K2InBiCl6 [R3] was studied in DFT-r2SCAN, where its electron band mass equals 0.99 mₑ.

Hf2CN4 [P-3m1] (+2% biaxial strain in the (0001) plane) was studied in GLLB-SC, where its electron band mass equals 0.94 mₑ.

InGa6P7 [I-4m2] (+1% biaxial strain in the (110) plane) was studied in DFT-PBEsol (remark: doubtful), where its electron band mass equals 0.32 mₑ.

ScCuP2Se6 [P-31c] was studied in r2SCAN+D3(BJ), where its electron band mass equals 1.28 mₑ.

rocksaline MgWN2 (+2% equibiaxial strain in (0001), other strain components zero) was studied in DFT (LDA), where its electron band mass equals 0.44 mₑ.

Within DFT-PBEsol, Li2GaAlO4 [Pmn21] is found to have an electron band mass of 0.42 mₑ.

Within DFT-HSE06, ordered NaCd0.5Zn0.5F3 [Fm-3m] is found to have an electron band mass of 0.49 mₑ.

K2CaPbI6 [Fm-3m] (in the unit cell of K2CaPbBr6) was studied in DFT (LDA), where its electron band mass equals 0.34 mₑ.

orthorhombic BeSiN2 [Pna21] (-1.5% biaxial strain in the (010) plane) was studied in DFT (LDA), where its electron band mass equals 0.46 mₑ.

CdBH5 [C2/c] (-1.5% equibiaxial strain in (001), other strain components zero) was studied in SOGGA, where its electron band mass equals 0.58 mₑ.

Within DFT-PBEsol, YScTa2O8 [I-4] (in the unit cell of YLuTa2O8) is found to have an electron band mass of 2.87 mₑ.

Within DFT (LDA), CH2ClI [Pna21] (+1% biaxial strain in the (001) plane) (remark: doubtful) is found to have an electron band mass of 1.69 mₑ.

Within DFT (LDA), CuNCO [Cm] (+3.6% [010] uniaxial strain, lateral dimensions fixed) is found to have an electron band mass of 1.52 mₑ.

C22H12S2 [P2_1] (at a pressure of 4 GPa) was studied in rVV10, where its electron band mass equals 1.40 mₑ.

Within r2SCAN+D3(BJ), GaB3N4 [Imm2] is found to have an electron band mass of 0.61 mₑ.

Within MGGAC, MgNa2SnTe4 [I-4] is found to have an electron band mass of 0.66 mₑ.

InGaO3 [P6_1] was studied in DFT-r2SCAN, where its electron band mass equals 0.33 mₑ.

Within vdW-DF-cx, Cd2ZnSSe2 [Cmc21] (+1.2% uniaxial strain along [100]) is found to have an electron band mass of 0.10 mₑ.

Within rev-vdW-DF2, gold(III) chloride [P2_1/c] (+0.5% (001) biaxial strain) is found to have an electron band mass of 1.77 mₑ.

Within HSE06+D3, C18H10Cl2O2S2 [P-1] (remark: doubtful) is found to have an electron band mass of 5.40 mₑ.

Within HISS, LiSc2BiO6 [R3] (-0.75% (0001) biaxial strain) (remark: doubtful) is found to have an electron band mass of 0.83 mₑ.

Within DFT-PBEsol, MgBeSi2As4 [I-4] (-1% (001) biaxial strain) (remark: doubtful) is found to have an electron band mass of 0.40 mₑ.

Cu3NbSe3Te [R3m] was studied in mBJ, where its electron band mass equals 1.19 mₑ.

BaLaAlS4 [P2_1/m] was studied in DFT-r2SCAN, where its electron band mass equals 0.71 mₑ.

Within TASK, C4H10Se [P1] is found to have an electron band mass of 1.43 mₑ.

Within revTPSS, InB6Sb7 [R3] is found to have an electron band mass of 0.30 mₑ.

Within DFT-HSE06, zinc hexafluorogermanate [P-31c] is found to have an electron band mass of 0.50 mₑ.

ordered ReAl0.5Ga0.5Si [I-4m2] was studied in TASK, where its electron band mass equals 0.49 mₑ.

C4H6N2O4 [P-1] (at 2 GPa) was studied in r2SCAN+D3(BJ) (remark: doubtful), where its electron band mass equals 4.30 mₑ.

NaNbWO6 [P-42_1m] (-1% (001) biaxial strain) was studied in DFT-r2SCAN (remark: doubtful), where its electron band mass equals 0.92 mₑ.

Within LAK, Ga4Al3As7 [R3] (at a pressure of 2 GPa) (remark: doubtful: the result may owe much to the strain of another method's geometry) is found to have an electron band mass of 0.39 mₑ.

BaAgLiSe2 [Cmme] was studied in DFT (LDA), where its electron band mass equals 0.17 mₑ.